First-principles data

1. Ge2Si (C2/c): PET-MAD-S 1.6 (machine-learned potential) volume per atom 21.9 Å^3/atom
2. InCo4Fe3 (Pmmm): DFT-PBEsol volume per atom 11.9 Å^3/atom
3. (010) InScN2 surface (Pmmn), 4.5 Å film: DFT (LDA) ⟨d_NN⟩ 2.182 angstrom, distance between the top and bottom atomic planes of the slab 2.375 angstrom, shortest interatomic contact 2.112 angstrom
4. (101) silver(II) oxide surface (P42/mmc), 5.6 Å film: r2SCAN+D3(BJ) (remark: doubtful: it includes the strain energy of another functional's geometry) surface formation energy 0.68 J/m^2
5. Sr2NaO6Cl (Fm-3m), neutral Na vacancy (V_Na), 40-atom cell, from the pure elements: DFT-PBEsol E_f 2.77 eV
6. (111) vacancy-ordered double perovskite cesium hexabromostannate surface (Fm-3m), 18.7 Å film: PBE+D3 (remark: doubtful: it includes the strain energy of another functional's geometry) surface formation energy 0.18 J/m^2
7. (001) rhodium surface (Fm-3m), 9.6 Å film: MEAM (force field) surface formation energy 2.91 J/m^2
8. yttrium hexaboride (Pm-3m): LAK electronic density of states near the Fermi level (within about 0.4 eV) 0.116 states/eV per atom
9. In3NbN4 (Pm-3m): DFT-PBEsol electronic density of states near the Fermi level (within about 0.4 eV) 0.379 states/eV per atom
10. W2Se3Te (C2/m), sheet, 1 layer: rev-vdW-DF2 (remark: doubtful) E_vac − E_CBM 3.96 eV
11. Au (Fm-3m): MACE-MPA-0 (machine-learned potential) Hill-averaged shear modulus G_H 19.48 GPa, aggregate Young's modulus Y (VRH) 55.76 GPa, second-order elastic constant C11 151.0 GPa, second-order elastic constant C12 127.3 GPa, second-order elastic constant C44 27.17 GPa, highest Γ-point phonon frequency of the simulation cell 129.2 1/cm [observed: shear modulus 28.5 GPa (fcc), Young's modulus 78 GPa (isotropic), C11 186 GPa (fcc, single crystal, 298 K), C12 163 GPa (fcc, 298 K), C44 42 GPa (fcc, 298 K)]
12. K4AgAuAs2 (C2/m): DFT (r2SCAN) (remark: doubtful: it includes the strain energy of another functional's geometry) energy of mixing ΔE_mix (reference states: K2AgAs and K2AuAs, both in space group Cmcm) -3.461 meV atom⁻¹
13. NbMo (Cmmm), (100) surface, 8.1 Å film: DFT-PBEsol electronic density of states near the Fermi level (within about 0.2 eV) 1.122 states/eV per atom
14. MoVN2 (P63/mmc), neutral N vacancy (Vac_N), 32-atom cell, from the pure elements: DFT (r2SCAN) E_f 2.58 eV
15. SrPt2 (Fd-3m), neutral Sr vacancy, 24-atom cell, Pt-rich: DFT-PBEsol E_f -0.18 eV
16. GeBi2Se2Te2 (R-3m): DFT-PBEsol volume per atom 27.6 Å^3/atom